At the r2SCAN+rVV10 level, TlCaI3 in #148 shows a volume of 43.6 Å³/atom. At the r2SCAN level, LiSc2CoC4 in #71 shows a volume of 10.6 Å³/atom. At the rev-vdW-DF2 level, Ba2Al2GeSi in #25 shows a volume of 27.7 Å³/atom. According to r2SCAN, BaYCuS3 in #63 has a volume of 23.1 Å³/atom. At the r2SCAN level, Li2PdNbO2 in #187 shows a volume of 11.7 Å³/atom. According to r2SCAN, CuInGe2P4 in #121 has a volume of 20.6 Å³/atom. At the r2SCAN level, Ac2AgGa7 in #115 shows a volume of 21.5 Å³/atom. At the optB86b-vdW level, K2PbI2F2 in #139 shows a volume of 30.4 Å³/atom. According to r2SCAN, Mg2PdB2 in #194 has a volume of 12.3 Å³/atom. At the r2SCAN level, LiSbP2O7 in #4 shows a volume of 14.2 Å³/atom. At the r2SCAN+rVV10 level, Sn3(BO3)F3 in R3 shows a volume of 15.6 Å³/atom. According to r2SCAN+rVV10, BaMg5In2Te in I4/mmm has a volume of 27.6 Å³/atom.